Q: What does SevenNet-0 (machine-learned potential) give for BaO6SrTi2 in P4/mmm (P4/mmm configuration, 67% heteroatomic pairs)?
A: The total-energy difference E − E(ordered Fm-3m) is -3.180 meV atom⁻¹.

Q: What does PET-OMat-S (machine-learned potential) give for hcp Ag (under biaxial strain of -1.2% in the (10-10) plane)?
A: The energy relative to the unstrained structure is 1.811 meV atom⁻¹ and the direction-averaged in-plane stress σip (positive for tension) is -1.327 GPa.